At the r²SCAN level, NaCdInI3Br (Pnma, orthorhombic) shows a compression modulus of 17 GPa. At the r²SCAN+rVV10 level, Sc2BiO (P4/nmm, tetragonal) shows a formation energy from the elements of -2.05 eV per atom. According to r²SCAN, the (010) surface plane of NaSbO2 (C2/c, monoclinic) has a γ_surf of 0.07 J/m^2. At the optB86b-vdW level, IrPtSn2 (P-3m1) shows a mean atomic volume of 20.0 Å³/atom. According to r²SCAN+rVV10, Dy2Se2S (Immm) has a mean atomic volume of 27.2 Å³/atom. At the r²SCAN level, YBiSc2S6 (R3) shows a D_calc of 4.10 g/cm³, an E_compound − E_competing phases of 46 meV/atom and a cohesive energy Ec of 4.99 eV per atom. At the r²SCAN+rVV10 level, Ac2OsN3 (Immm, orthorhombic) shows a D_calc of 11.27 g/cm³, an E_compound − E_competing phases of -33 meV/atom, a cohesive energy Ec of 6.13 eV per atom and a D(EF) of 0.39 per eV per atom. At the r²SCAN level, LiSn2As3 (Cmc21, orthorhombic) shows a D_calc of 4.78 g/cm³, an E_compound − E_competing phases of 105 meV/atom, a cohesive energy Ec of 2.95 eV per atom and a D(EF) of 0.03 per eV per atom.